Calculated properties

HSE06+SOC run on Ga₂Mg₂Se₂S₃ in No. 164, free carriers (electrons) finished: Seebeck coefficient α for a doping density of 1e+18/cm³ at 300 K = -291 μV K⁻¹, Seebeck coefficient α for a doping density of 1e+19/cm³ at 300 K = -122 μV K⁻¹, Seebeck coefficient α for a doping density of 1e+20/cm³ at 300 K = -49 μV K⁻¹
HSE06+SOC run on La₃SbO₇ in No. 63, mobile holes (h⁺) finished: Seebeck coefficient α for a doping density of 1e+18/cm³ at 300 K = 624 μV K⁻¹, Seebeck coefficient α for a doping density of 1e+19/cm³ at 300 K = 426 μV K⁻¹, Seebeck coefficient α for a doping density of 1e+20/cm³ at 300 K = 232 μV K⁻¹, Seebeck coefficient α for a doping density of 1e+21/cm³ at 300 K = 78 μV K⁻¹
HSE06+SOC run on GaBiSrO₄ in No. 63, free carriers (electrons) finished: Seebeck coefficient α for a doping density of 1e+18/cm³ at 300 K = -443 μV K⁻¹, Seebeck coefficient α for a doping density of 1e+19/cm³ at 300 K = -250 μV K⁻¹, Seebeck coefficient α for a doping density of 1e+20/cm³ at 300 K = -91 μV K⁻¹, Seebeck coefficient α for a doping density of 1e+21/cm³ at 300 K = -27 μV K⁻¹
HSE06+SOC run on Ca2GaGeN in P21/m, electrons finished: Seebeck coefficient α for a doping density of 1e+18/cm³ at 300 K = -563 μV K⁻¹, Seebeck coefficient α for a doping density of 1e+19/cm³ at 300 K = -365 μV K⁻¹, Seebeck coefficient α for a doping density of 1e+20/cm³ at 300 K = -175 μV K⁻¹, Seebeck coefficient α for a doping density of 1e+21/cm³ at 300 K = -43 μV K⁻¹